Simulation summary

Calculations on TlAg2F6 in P21/c with DFT-r2SCAN yield a F 2p electron count per atom (filled states) of 5.6 and a centroid of the occupied F 2p PDOS (EF = 0) of -3.89 eV.
With DFT-r2SCAN, we obtain for Sr12Au5In in #71 a maximum ρλ over the transport axes of 62.0 ×10⁻¹⁶ Ω m².
Calculations on IrAgZn2 in #123 with DFT-r2SCAN yield a bare conduction-electron plasma energy Ep of 6.48 eV, a lowest bare plasma energy over all polarisations of 6.18 eV, an absorptance averaged over the solar spectrum in the opaque limit of 39 %, a luminous transmittance T_lum for a 10 nm thin film of 27 %, a hyperbolic spectral bandwidth Δ(ħω) of 0.00 eV and a mean interband ε″ (800–2500 nm) of 14.
With DFT-r2SCAN, we obtain for La3Mg3PdAu2 in #189 a volume per atom of 25.0 A^3/atom.
With r²SCAN+rVV10, we obtain for K2HgZnBr6 in #146 an average Bader charge of K of 0.86 e, an average Bader charge of Hg of 0.68 e, an average Bader charge of Zn of 1.03 e and an average Bader charge of Br of -0.57 e.
Calculations on BaMnGe2S6 in C2/c with DFT-r2SCAN yield a 44 component of the elastic stiffness tensor in Voigt notation of 23.8 GPa, a 55 component of the elastic stiffness tensor in Voigt notation of 26.1 GPa, a 66 component of the elastic stiffness tensor in Voigt notation of 23.4 GPa, a 15 component of the elastic stiffness tensor in Voigt notation of 2.4 GPa, a 25 component of the elastic stiffness tensor in Voigt notation of 1.8 GPa and a 35 component of the elastic stiffness tensor in Voigt notation of 0.3 GPa.
Calculations on Hf2Rh2BiAs in Pm with DFT-r2SCAN yield a volume per atom of 20.0 A^3/atom.
With r²SCAN+rVV10, we obtain for C10H8N2O7P2Sn3 in #2 a bulk modulus divided by modulus of rigidity of 1.61, a longitudinal wave velocity of 3.38 km s⁻¹, a shear sound velocity of 1.97 km s⁻¹, an average acoustic velocity of 2.18 km s⁻¹, a θ_Debye of 282 K and a κL,min of 0.77 W/mK.